Simulation summary

Calculations on Na2Li3CuO4 (C2/m) with r²SCAN yield a r2SCAN gap without the coupling of 1.35 eV.

With r2SCAN+rVV10, we obtain for Ba2InSbSe5 (Cmc21) a band centre from the valence band top (filled shells, Sb 5s) of -8.08 eV, an electrons per atom (filled shells, Sb 5p) of 2.4, an electrons per atom (filled shells, Se 4p) of 4.9 and a band centre from the valence band top (filled shells, Se 4p) of -2.12 eV.